DFT-PBEsol gives TaNb4N5 (Cm, monoclinic) an enthalpy of formation of -1.38 eV atom⁻¹.

DFT-r2SCAN predicts that Mn2PI (Cm, monoclinic) (remark: doubtful: it includes the strain energy of another functional's geometry) has an enthalpy of formation of -0.57 eV atom⁻¹.

AM05 predicts that PdAu (R-3m, rhombohedral) has an enthalpy of formation of -0.05 eV atom⁻¹.

DFT (LDA) gives InGa5Al2S8 (P3m1, trigonal) (remark: doubtful: it includes the strain energy of another functional's geometry) an enthalpy of formation of -0.76 eV atom⁻¹.

rev-vdW-DF2 predicts that SnO (Fm-3m) has an enthalpy of formation of -1.02 eV atom⁻¹. As measured, SnO (P4/nmm) has a formation enthalpy of -67.7 kcal/mol, or -1.47 eV/atom (291 K).

MACE-MPA-0 (machine-learned potential) predicts that SrPbHf2O6 (P42/mcm, tetragonal) has an enthalpy of formation of -3.14 eV atom⁻¹.

DFT-PBE gives SiZr2TiO8 (Pmm2) (remark: doubtful: it includes the strain energy of another functional's geometry) an enthalpy of formation of -2.81 eV atom⁻¹.

r2SCAN+D3(BJ) gives Ga2PAs (F-43m, cubic) (remark: doubtful: it includes the strain energy of another functional's geometry) an enthalpy of formation of -0.46 eV atom⁻¹.

PET-OMat-S (machine-learned potential) predicts that LaIn2N3 (P-3m1, trigonal) has an enthalpy of formation of -0.27 eV atom⁻¹.

PBEsol+D3(BJ) predicts that indium monotelluride (InTe) (P63/mmc, hexagonal) (remark: doubtful: it includes the strain energy of another functional's geometry) has an enthalpy of formation of -0.19 eV atom⁻¹. In the lab, InTe (I4/mcm) shows a formation enthalpy of -0.373 eV/atom (298 K).

PW91 predicts that Mn2Pt2SnSb (R3m, rhombohedral) (remark: doubtful: it includes the strain energy of another functional's geometry) has an enthalpy of formation of -0.31 eV atom⁻¹.

DFT-PBE gives Cs2PbCl3I3 (R3m, rhombohedral) (remark: doubtful: it includes the strain energy of another functional's geometry) an enthalpy of formation of -1.15 eV atom⁻¹.

DFT (LDA) gives Zn2SSe (Cm, monoclinic) an enthalpy of formation of -0.80 eV atom⁻¹.

RPBE predicts that Heusler LuCu2In (Fm-3m, cubic) has an enthalpy of formation of -0.28 eV atom⁻¹.

DFT-r2SCAN gives AuVOSe (Pmm2) (remark: doubtful: it includes the strain energy of another functional's geometry) an enthalpy of formation of -0.77 eV atom⁻¹.

PET-OMat-S (machine-learned potential) gives AgAu4Al (P-6m2, hexagonal) an enthalpy of formation of -0.15 eV atom⁻¹.

SevenNet-l3i5 (machine-learned potential) predicts that Ba2SnPbO6 (P4/mmm, tetragonal) has an enthalpy of formation of -1.93 eV atom⁻¹.

DFT-PBEsol gives Nb2TiVO8 (Cmm2, orthorhombic) an enthalpy of formation of -2.72 eV atom⁻¹.

PBE+U predicts that EuFe9Ga2 (I41/amd) has an enthalpy of formation of 0.03 eV atom⁻¹.

DFT-r2SCAN gives CsLuS2O8 (C2/m, monoclinic) (remark: doubtful: it includes the strain energy of another functional's geometry) an enthalpy of formation of -2.33 eV atom⁻¹.

DFT (LDA) predicts that Mg4CdZnO6 (P2/m, monoclinic) has an enthalpy of formation of -2.48 eV atom⁻¹.

PBE+D3(BJ) gives SnHfS4 (P-3m1) an enthalpy of formation of -1.11 eV atom⁻¹.

DFT-PBE predicts that WMo (R-3m) (remark: doubtful: it includes the strain energy of another functional's geometry) has an enthalpy of formation of 0.40 eV atom⁻¹.

DFT-PBEsol gives beta1-PdZn an enthalpy of formation of -0.57 eV atom⁻¹.